We ran PBEsol ΔSCF on r2SCAN+rVV10 geometries on a Ru atom (bonded to 10 C) of gaseous (2,4-dimethylpentadienyl)(ethylcyclopentadienyl)ruthenium (Ru(EtCp)(dmpd)) (isolated molecule) (remark: its lab check passed, but lacked some of these elements; its calibration, in a metal, may not carry over; less sure for a transition metal in a compound) and found that its Ru 3d5/2 ionization potential (IP, relative to vacuum, aligned to one experimental line) is 285.53 eV.
When the reaction N-H* + Hf(NMe2)4 → N-Hf(NMe2)3* + HNMe2 (Hf(NMe2)4 = tetrakis(dimethylamido)hafnium) on AlN(0001), with NH2 on three in four of the top Al atoms and NH3 on the rest (1.00 nm² cell, gas at 10 Pa) is calculated with transition-state theory on r2SCAN+rVV10 (remark: this method missed its lab check on sticking probabilities; crowded by its periodic images; includes a surface proton's move; the polar slab has an unscreened field), the log10 of the site-normalised net rate (s⁻¹) at 150 °C, parallel reactions not considered is -4.1, the log10 of the site-normalised net rate (s⁻¹) at 250 °C, parallel reactions not considered is -4.2, the log10 of the site-normalised net rate (s⁻¹) at 350 °C, parallel reactions not considered is -4.2 and the log10 of the site-normalised net rate (s⁻¹) at 450 °C, parallel reactions not considered is -4.1.
We ran ωB97M-V//ωB97X-D3(BJ) on the gas-phase dissociation Mo(MeCp)(CO)2(NO)⁺ → Mo(CO)2(NO) + MeCp⁺ (remark: not checked against measurements; the double hybrid and the other functionals disagree; a ground state's spin is unsure) and found that its fragmentation energy at 0 K is 5.81 eV.
We ran HSE06 ΔSCF on r2SCAN geometries on a Ga atom (neighbours O at 1.80, 1.84 and 1.93 Å; H at 1.58 Å; nearest metal Zn at 2.95 Å; 1.58 Å from the defect) at an O vacancy holding one H (charge +1; as H on metal; the missing O was bonded to 1 In, 1 Ga and 2 Zn; nearest metals Ga at 1.7 Å, Zn at 2.1 Å, In at 2.5 Å, Zn at 2.8 Å and Zn at 3.5 Å) in amorphous In-Ga-Zn-O (In:Ga:Zn = 4:2:3) (remark: not checked against measurements; a learned potential made the glass; without the cell's charged background, about 0.2 eV higher per unit of positive charge) and found that its Ga 2p core-level binding energy shift relative to the Ga average in the defect-free film is 0.38 eV.